First-principles data

crystal; symmetry; system; method; remark; result; observed
La2AlNiO6; P4/mmm; +1% biaxial strain in the (001) plane, other dimensions held; PBEsol; doubtful; "density of states within about 0.2 eV of the Fermi level 0.099 states/eV per atom; spin polarisation near the Fermi level 0.46 %; largest spin moment on one atom 0.152 μB"; -
ordered In0.5Al0.5Bi; P3m1; with the lattice vectors of InAlSb2; PET-OMAD-S (machine-learned potential); -; "shear modulus (Hill average) 13.23 GPa; Young's modulus (Hill average) 36.80 GPa; elastic constant C11 72.65 GPa; elastic constant C12 52.04 GPa; elastic constant C13 41.66 GPa; elastic constant C33 91.48 GPa"; -
SbNbP2Cl2; P-6m2; -; LDA; -; formation energy -0.30 eV/atom; -
SrSbSe3; R-3; -; PET-OMAD-S+D3(BJ) (machine-learned potential); -; bulk modulus 25 GPa; -
Ba3CdTa2O9; P-3m1; +0.75% biaxial strain in the (0001) plane; PBE; -; strain normal to the (0001) plane -0.573 %; -
zinc-blende GaN; F-43m; -2.4% biaxial strain in the (110) plane; GW (G0W0@PBE); -; calculated band gap 3.03 eV; unstrained GaN (zincblende, F-43m): band gap 3.3 eV (0 K, direct)
LaNi2; Fd-3m; with the lattice vectors of ZrNi2; LDA; -; "density of states within about 0.2 eV of the Fermi level 0.599 states/eV per atom; largest spin moment on one atom 0.000 μB"; -
Ca2VNbO6; P4/mmm; -; PBE; -; volume 12.2 Å³/atom; -
InGaAl2P4; R3m; -3% isotropic strain within the (0001) plane; GFN1-xTB (tight binding); -; volume 21.8 Å³/atom; -
Pb2Hg6SeSTe6; R3m; -; PBEsol; doubtful: the gap is so narrow that the bands may be inverted; mean electron effective mass 0.23 m_e; -
W2AlN3; Immm; external pressure of 8 GPa; PET-OMat-S (machine-learned potential); -; volume 9.4 Å³/atom; -
CdZnSeTe; Pmm2; -2.4% isotropic strain within the (100) plane; BLYP+D3; without LO-TO splitting; highest zone-center phonon frequency 200 cm-1; -